Calculated properties

| formula | symmetry | case | theory | remark | ΔE$_{sub}$ [eV] |
|---|---|---|---|---|---|
| TiS$_{2}$ (titanium(IV) sulfide) | I4$_{1}$/amd, no. 141 | Ag$_\text{Ti}$, site fraction 1/8 | vdW-DF-cx | doubtful: it includes the strain energy of another functional's geometry | 5.58 |
| ScSe | P63/mmc | S substituting for Se (site 1 of 2), 1 in 16 | mBEEF | doubtful: it includes the strain energy of another functional's geometry | -0.82 |
| Al3N2As | P63mc | Zn substituting for Al (next to 4 N), 1 in 24 | r2SCAN | - | 0.65 |
| Sn$_{4}$ZrS$_{10}$ | - | P$_\text{S}$ (site 2 of 5) in a sheet, site fraction 1/20 | optB88-vdW | doubtful: it includes the strain energy of another functional's geometry | 2.33 |
| Sc$_{5}$Si$_{6}$ | P2/m, no. 10 | Mg$_\text{Sc}$ (site 2 of 3), site fraction 1/20 | r2SCAN+D3(BJ) | - | 2.08 |
| Cu$_{2}$GeTe$_{3}$ (copper germanium telluride) | Cc, no. 9 | Bi$_\text{Ge}$, site fraction 1/6 | r2SCAN+SOC | doubtful: it includes the strain energy of another functional's geometry | 0.50 |
| La5Ni2Sb | Fmmm | Sn substituting for Sb, 1 in 4 | r2SCAN | - | 0.80 |
| Mn$_{2}$SrSb$_{2}$ | P-3m1, no. 164 | Sn$_\text{Sb}$, site fraction 1/12 | r2SCAN+rVV10 | - | 1.23 |
| Al$_{4}$N$_{3}$P | P3m1, no. 156 | Ge$_\text{P}$, site fraction 1/4 | PBEsol | - | 1.25 |
| SnPd$_{2}$P | Pnma, no. 62 | As$_\text{P}$, site fraction 1/8 | HSE06 | doubtful: it includes the strain energy of another functional's geometry | -0.03 |
| Sc6Ga2N | Fm-3m | Hg substituting for Ga, 1 in 8 | r2SCAN | - | 0.12 |
| Ga$_{2}$V$_{3}$N | P4$_{1}$32, no. 213 | B$_\text{N}$, site fraction 1/4 | LDA | doubtful: it includes the strain energy of another functional's geometry | 2.52 |
| Pt3Si | C2/m | Mn substituting for Si, 1 in 8 | r2SCAN | - | 0.73 |
| GaPtHf | P-62c, no. 190 | Sn$_\text{Ga}$, site fraction 1/12 | SevenNet-l3i5 (machine-learned potential) | - | 0.40 |
| Ta15W | Pm-3m | Nb substituting for Ta (site 1 of 4), 1 in 30 | HSE06 | - | 0.04 |
| LaB$_{3}$O$_{6}$ (lanthanum metaborate) | C2/c, no. 15 | In$_\text{B}$ (3-fold site), site fraction 1/12 | HSE06 | - | 4.45 |